Computed values

DFT-r2SCAN run on orthorhombic Fe3IrCd intermetallic (space group Pmma) (remark: the magnetic order is undecided) finished: net spin moment = 1.8 μB/atom